According to DFT (r2SCAN), the PtSSi (100) surface in Pca2$_1$ (11.5 Å thick film) has an ionization potential (IP) of 5.33 eV. According to HISS, the AcO$_6$ScTe (11$\bar{2}$0) surface in P312 (8.0 Å thick film) has an ionization potential (IP) of 8.18 eV. At the DFT (LDA) level, the (100) surface of Pb4SnS5 in I4/m (18.6 Å film) (remark: doubtful: the cells may differ in a second way, such as a distortion that only some of them made, so their differences needn't come from the stated change) shows an ionization potential (IP) of 4.79 eV. According to TM, a 2D slab of bismuth telluride (BiTe$_2$) in C2/m (3 layers thick) has an ionization potential (IP) of 4.49 eV. According to DFT-PBEsol, a (110) slab of strontium calcium germanide (SrCaGe) in F$\bar{4}$3m (5.2 Å thick film) has an ionization potential (IP) of 2.87 eV. At the rev-vdW-DF2 level, a 2D slab of ClIPdSe in P$\bar{1}$ (number of layers: 1) shows an ionization potential (IP) of 6.02 eV. According to r2SCAN+D3(BJ)-ATM, the (001) surface of GaNbO4 in P2/c (7.4 Å film) has an ionization potential (IP) of 7.05 eV. According to MS0, the Hg$_2$S$_2$Te$_3$Zn$_3$ (010) surface in Imm2 (6.4 Å thick film) has an ionization potential (IP) of 4.77 eV. At the r2SCAN+rVV10 level, a 2D slab of bismuth rhodium bromide (BiRhBr$_6$) in C2 (number of layers: 1) shows an ionization potential (IP) of 6.65 eV. According to DFT (LDA), the monoclinic sodium antimony disulfide (001) surface (5.7 Å thick film) has an ionization potential (IP) of 5.30 eV. According to BEEF-vdW, the (010) surface of CuGeSiP3 in Cm (7.5 Å film) has an ionization potential (IP) of 5.38 eV. According to r2SCAN+rVV10, a 2D slab of Br$_2$PtSe$_2$ in C2/m (2 layers thick) has an ionization potential (IP) of 6.27 eV. According to r2SCAN+D3(BJ), a 2D slab of HfS$_2$Se$_2$Ti in Pm (2 layers thick) has an ionization potential (IP) of 5.86 eV. According to DFT (r2SCAN), the (110) surface of K3CrH6 in Fm-3m (11.9 Å film) has an ionization potential (IP) of 3.90 eV. At the DFT-PBEsol level, the (010) surface of Sr2CdO3 in Immm (10.1 Å film) shows an ionization potential (IP) of 4.01 eV. According to DFT (r2SCAN), a thin (11$\bar{2}$0)-oriented layer of calcium zirconium phosphide (CaZrP$_2$) (thickness ≈ 9 Å, indices referred to the ordered cell, Cd substituted for the outermost Ca) has an ionization potential (IP) of 4.74 eV.